Computed values

SbO⁻ formation by electron attachment to gas-phase SbOF with loss of a neutral fluorine atom by CCSD(T)//ωB97X-D3(BJ) (remark: not checked against measurements) => 0 K thermochemical threshold energy 3.24 eV